DFT results

| Compound | Space group | Case | Functional | Remark | Result |
|---|---|---|---|---|---|
| MgNi4As2 | P42/mnm | (001) surface, 9.1 Å film | DFT-HSE06 | - | N(E) within ~0.2 eV of E_F 0.497 states/eV per atom |
| IrRh2 | I41/amd | (001) surface, 5.7 Å film | DFT-HSE06 | - | N(E) within ~0.2 eV of E_F 0.932 states/eV per atom |
| In₄Rh₃ | R-3m | - | DFT-PBEsol | - | N(E) within ~0.2 eV of E_F 0.499 states/eV per atom |
| Mg7Pd2Ag | P3m1 | (11-20) surface, 4.6 Å film | DFT-PBEsol | doubtful | N(E) within ~0.2 eV of E_F 0.449 states/eV per atom |
| Ga₄Ti₂La(100) slab | I4/mmm | 13.7 Å thin film | DFT-r2SCAN | - | N(E) within ~0.2 eV of E_F 0.938 states/eV per atom |
| Cu₂NiCo₂(10-11) slab | R-3m | 6.4 Å thin film | vdW-DF2 | - | N(E) within ~0.2 eV of E_F 1.020 states/eV per atom; spin polarisation of the electronic states near the Fermi level -70.37 %; highest spin magnetic moment among all atomic sites 1.868 Bohr magnetons |
| NiNbTi(010) slab | Ima2 | 6.1 Å thin film | DFT-PBEsol | - | N(E) within ~0.2 eV of E_F 1.194 states/eV per atom |
| Pt₈Nb(001) slab | I4/mmm | 5.9 Å thin film | DFT-HSE06 | - | N(E) within ~0.2 eV of E_F 0.650 states/eV per atom |
| PtAg | Pmmn | (010) surface, 9.4 Å film | DFT (LDA) | doubtful: the cells may differ in a second way, such as a distortion that only some of them made, so their differences needn't come from the stated change | N(E) within ~0.2 eV of E_F 0.602 states/eV per atom |
| Zn₃Ni₂Pd₂(001) slab | R-3m | 12.0 Å thin film | DFT-PBEsol | - | N(E) within ~0.2 eV of E_F 0.559 states/eV per atom |
| Y₂MgS₃(110) slab | I4/mmm | 10.7 Å thin film | DFT-PBEsol | - | N(E) within ~0.2 eV of E_F 0.354 states/eV per atom |
| AlInAsSb(100) slab | Pmmn | 7.5 Å thin film | DFT-PBEsol | doubtful | N(E) within ~0.2 eV of E_F 0.457 states/eV per atom |
| BaCuSi | P4/nmm | (100) surface, 4.2 Å film | rev-vdW-DF2 | doubtful | N(E) within ~0.2 eV of E_F 0.611 states/eV per atom |
| Ru₅NbTa₂Ti₂ | P4/mmm | - | MGGAC | - | N(E) within ~0.2 eV of E_F 0.493 states/eV per atom |
| Sc₃GeTe₂(001) slab | Fddd | 6.0 Å thin film | DFT (LDA) | - | N(E) within ~0.2 eV of E_F 0.676 states/eV per atom |
| In₂AuNi | P-3m1 | - | DFT-r2SCAN | - | N(E) within ~0.2 eV of E_F 0.398 states/eV per atom; Fermi velocity averaged over the Fermi surface 8.996 10⁵ m/s |
| GaIr₂LaGe(100) slab | P4/nmm | 10.5 Å thin film | HISS | - | N(E) within ~0.2 eV of E_F 0.414 states/eV per atom |
| Sn₂In₃Mg | - | film, in (010) orientation,, thickness ≈ 14 Å, indices referred to the ordered cell, Sb substituted for the outermost Sn | DFT-r2SCAN | doubtful | N(E) within ~0.2 eV of E_F 0.338 states/eV per atom |
| Co2ZnSi | - | (110) film, about 11 Å thick (on the ordered crystal's own axes), with Fe for the outermost Co | DFT-PBEsol | - | N(E) within ~0.2 eV of E_F 0.891 states/eV per atom; spin polarisation of the electronic states near the Fermi level -42.71 %; highest spin magnetic moment among all atomic sites 1.704 Bohr magnetons |
| CrNb₃(110) slab | Fm-3m | 6.7 Å thin film | r2SCAN+SOC | doubtful | N(E) within ~0.2 eV of E_F 1.281 states/eV per atom |
| Zn₂Cu₂Au₂Pd | - | film, in (001) orientation,, film thickness ~12 Å, plane indexed on the ordered lattice | DFT-r2SCAN | doubtful | N(E) within ~0.2 eV of E_F 0.294 states/eV per atom |
| AlB2-type ScB2 | P6/mmm | (10-11) surface, 8.5 Å film | DFT-PBEsol | - | N(E) within ~0.2 eV of E_F 0.329 states/eV per atom |
| IrMo | - | film, in (110) orientation,, ~10 Å slab cut parallel to the {100} planes of the cubic parent structure | DFT-PBEsol | - | N(E) within ~0.2 eV of E_F 0.976 states/eV per atom |
| AlAgLa₄(110) slab | P4/mmm | 5.4 Å thin film | vdW-DF-cx | - | N(E) within ~0.2 eV of E_F 1.193 states/eV per atom |